DFT results

Ga$_4$PtPd$_3$ (R3) by r²SCAN -> elastic constant (C11) 235 GPa, elastic constant (C12) 116 GPa, elastic constant (C13) 118 GPa, elastic constant (C33) 244 GPa, elastic constant (C44) 61.2 GPa, elastic constant (C14) 2.0 GPa